HSE06 + Boltzmann transport with a constant mean free path predicts that Ca2Ag7 (space group Cmcm) (r2SCAN structure, axes b < a < c) (remark: not checked against measurements) has a transverse orbital magnetoresistance Δρ/ρ at Bλ = 100 T nm (averaged over three axes) of 6.8 %, a transverse orbital magnetoresistance Δρ/ρ at Bλ = 1000 T nm (averaged over three axes) of 100 %, an orbital contribution to the longitudinal magnetoresistance at Bλ = 100 T nm, averaged over x, y and z of 3.2 % and an orbital contribution to the longitudinal magnetoresistance at Bλ = 1000 T nm, averaged over x, y and z of 39 %.
PBEsol + Boltzmann transport with a constant mean free path predicts that CaNiGa2 (space group Cmcm) (r2SCAN structure, axes a < c < b) (remark: not checked against measurements) has a transverse orbital magnetoresistance Δρ/ρ at Bλ = 100 T nm (averaged over three axes) of 2.0 %, a transverse orbital magnetoresistance Δρ/ρ at Bλ = 1000 T nm (averaged over three axes) of 43 %, an orbital contribution to the longitudinal magnetoresistance at Bλ = 100 T nm, averaged over x, y and z of 0.52 % and an orbital contribution to the longitudinal magnetoresistance at Bλ = 1000 T nm, averaged over x, y and z of 12 %.
r²SCAN with spin–orbit coupling + Boltzmann transport with a constant mean free path gives Hf6CoBi2 (space group P-62m) (r2SCAN structure) (remark: not checked against measurements) a transverse orbital magnetoresistance Δρ/ρ at Bλ = 100 T nm (averaged over three axes) of 1.0 %, a transverse orbital magnetoresistance Δρ/ρ at Bλ = 1000 T nm (averaged over three axes) of 31 %, an orbital contribution to the longitudinal magnetoresistance at Bλ = 100 T nm, averaged over x, y and z of 0.50 % and an orbital contribution to the longitudinal magnetoresistance at Bλ = 1000 T nm, averaged over x, y and z of 21 %.
HSE06 + Boltzmann transport with a constant mean free path predicts that orthorhombic platinum silicide (r2SCAN structure, axes b < a < c) (remark: not checked against measurements; the lattice has imaginary phonons at 295 K in one or more functionals) has a transverse orbital magnetoresistance Δρ/ρ at Bλ = 100 T nm (averaged over three axes) of 1.4 %, a transverse orbital magnetoresistance Δρ/ρ at Bλ = 1000 T nm (averaged over three axes) of 33 %, an orbital contribution to the longitudinal magnetoresistance at Bλ = 100 T nm, averaged over x, y and z of 0.47 % and an orbital contribution to the longitudinal magnetoresistance at Bλ = 1000 T nm, averaged over x, y and z of 9.7 %.
HSE06 + Boltzmann transport with a constant mean free path gives SrCdGe (space group Pnma) (r2SCAN structure, axes b < a < c) (remark: not checked against measurements; its Fermi surface is small, so slight doping could change this greatly) a transverse orbital magnetoresistance Δρ/ρ at Bλ = 100 T nm (averaged over three axes) of 8.0 %, a transverse orbital magnetoresistance Δρ/ρ at Bλ = 1000 T nm (averaged over three axes) of 220 %, an orbital contribution to the longitudinal magnetoresistance at Bλ = 100 T nm, averaged over x, y and z of 2.6 % and an orbital contribution to the longitudinal magnetoresistance at Bλ = 1000 T nm, averaged over x, y and z of 17 %.
r²SCAN with spin–orbit coupling + Boltzmann transport with a constant mean free path gives AgBi6S9 (space group C2/m) (r2SCAN structure, axes b < a < c) (remark: not checked against measurements; without dispersion, so weakly bound layers or chains may lie too far apart) a transverse orbital magnetoresistance Δρ/ρ at Bλ = 100 T nm (averaged over three axes) of 2.1 %, a transverse orbital magnetoresistance Δρ/ρ at Bλ = 1000 T nm (averaged over three axes) of 76 %, an orbital contribution to the longitudinal magnetoresistance at Bλ = 100 T nm, averaged over x, y and z of 1.1 % and an orbital contribution to the longitudinal magnetoresistance at Bλ = 1000 T nm, averaged over x, y and z of 29 %.
r²SCAN with spin–orbit coupling + Boltzmann transport with a constant mean free path predicts that La3Ni3Zn (space group Cmcm) (r2SCAN structure, axes a < b < c) (remark: not checked against measurements) has a transverse orbital magnetoresistance Δρ/ρ at Bλ = 100 T nm (averaged over three axes) of 3.6 %, a transverse orbital magnetoresistance Δρ/ρ at Bλ = 1000 T nm (averaged over three axes) of 77 %, an orbital contribution to the longitudinal magnetoresistance at Bλ = 100 T nm, averaged over x, y and z of 1.3 % and an orbital contribution to the longitudinal magnetoresistance at Bλ = 1000 T nm, averaged over x, y and z of 18 %.
LAK + Boltzmann transport with a constant mean free path gives LaNi2Si2 (space group I4/mmm) (r2SCAN structure) (remark: not checked against measurements) a transverse orbital magnetoresistance Δρ/ρ at Bλ = 100 T nm (averaged over three axes) of 0.99 %, a transverse orbital magnetoresistance Δρ/ρ at Bλ = 1000 T nm (averaged over three axes) of 20 %, an orbital contribution to the longitudinal magnetoresistance at Bλ = 100 T nm, averaged over x, y and z of 0.37 % and an orbital contribution to the longitudinal magnetoresistance at Bλ = 1000 T nm, averaged over x, y and z of 7.1 %.
HSE06 + Boltzmann transport with a constant mean free path predicts that Na2CdPb (space group F-43m) (r2SCAN structure) (remark: not checked against measurements) has a transverse orbital magnetoresistance Δρ/ρ at Bλ = 100 T nm (averaged over three axes) of 4.4 %, a transverse orbital magnetoresistance Δρ/ρ at Bλ = 1000 T nm (averaged over three axes) of 170 %, an orbital contribution to the longitudinal magnetoresistance at Bλ = 100 T nm, averaged over x, y and z of 3.9 % and an orbital contribution to the longitudinal magnetoresistance at Bλ = 1000 T nm, averaged over x, y and z of 86 %.
LAK + Boltzmann transport with a constant mean free path gives ZrCo3B2 (space group P6/mmm) (r2SCAN structure) (remark: not checked against measurements; the lattice has imaginary phonons at 295 K in one or more functionals) a transverse orbital magnetoresistance Δρ/ρ at Bλ = 100 T nm (averaged over three axes) of 1.9 %, a transverse orbital magnetoresistance Δρ/ρ at Bλ = 1000 T nm (averaged over three axes) of 43 %, an orbital contribution to the longitudinal magnetoresistance at Bλ = 100 T nm, averaged over x, y and z of 1.1 % and an orbital contribution to the longitudinal magnetoresistance at Bλ = 1000 T nm, averaged over x, y and z of 20 %.
r²SCAN with spin–orbit coupling + Boltzmann transport with a constant mean free path predicts that Y2Ni2In (space group P4/mbm) (r2SCAN structure) (remark: not checked against measurements) has a transverse orbital magnetoresistance Δρ/ρ at Bλ = 100 T nm (averaged over three axes) of 3.8 %, a transverse orbital magnetoresistance Δρ/ρ at Bλ = 1000 T nm (averaged over three axes) of 74 %, an orbital contribution to the longitudinal magnetoresistance at Bλ = 100 T nm, averaged over x, y and z of 0.94 % and an orbital contribution to the longitudinal magnetoresistance at Bλ = 1000 T nm, averaged over x, y and z of 11 %.
r²SCAN + Boltzmann transport with a constant mean free path gives hcp cadmium (space group P6_3/mmc) (r2SCAN structure) (remark: not checked against measurements) a transverse orbital magnetoresistance Δρ/ρ at Bλ = 100 T nm (averaged over three axes) of 1.8 %, a transverse orbital magnetoresistance Δρ/ρ at Bλ = 1000 T nm (averaged over three axes) of 36 %, an orbital contribution to the longitudinal magnetoresistance at Bλ = 100 T nm, averaged over x, y and z of 0.49 % and an orbital contribution to the longitudinal magnetoresistance at Bλ = 1000 T nm, averaged over x, y and z of 11 %.